DFT results

La3Ir4Si4 in Immm, #71 / GGA-PBE / bulk modulus 137 GPa
Gd2NH2 in P-3m1, #164 / r²SCAN / bulk modulus 112 GPa
Y2MgGe2 in P4/mbm, #127 / r²SCAN / bulk modulus 78 GPa
Mg2CrPt3 in P4/mmm, #123 / r²SCAN / bulk modulus 152 GPa
BaRu2P2 in I4/mmm, #139 / r²SCAN / bulk modulus 98 GPa
SrZnCl4 in I41/a, #88 / r²SCAN / bulk modulus 37 GPa
CsCl-type LuHg in Pm-3m, #221 / r²SCAN / bulk modulus 82 GPa
Tc2GaC in P63/mmc, #194 / r²SCAN / bulk modulus 195 GPa
Cr2O3F in Amm2, #38 / r²SCAN+U / bulk modulus 208 GPa
AgIn3Sb2Te2 in P-4m2, no spin / r²SCAN+rVV10 / bulk modulus 45 GPa
IrSiO4 in P-421m, #113 / GGA-PBE / bulk modulus 266 GPa
Ta3O7F in Cmmm / r²SCAN / bulk modulus 256 GPa
K3BiBr6 in P21/c, #14 / r²SCAN+rVV10 / bulk modulus 15 GPa
YNiGa in Pnma, #62 / r²SCAN / bulk modulus 99 GPa
MoFeP in Pnma, #62, spin polarisation off / r²SCAN / bulk modulus 291 GPa
RbFe2Cl2F5 in P4/mbm, #127 / r²SCAN+rVV10 / bulk modulus 34 GPa
NaBaAu3Sb2 in R-3m, #166 / r²SCAN+rVV10 / bulk modulus 32 GPa
YZnSi in P63/mmc, #194 / r²SCAN / bulk modulus 92 GPa
L10 PtHg / r²SCAN / bulk modulus 164 GPa
GdURu6C2 in Fm-3m, #225 / r²SCAN / bulk modulus 241 GPa
TlInS2-III / r²SCAN+rVV10 / bulk modulus 57 GPa
HfGeF8 in C2/c / r²SCAN+rVV10 / bulk modulus 44 GPa
AlOBr in Pmmn, #59 / r²SCAN+rVV10 / bulk modulus 54 GPa
ZrNiSb in Pnma, #62 / r²SCAN / bulk modulus 145 GPa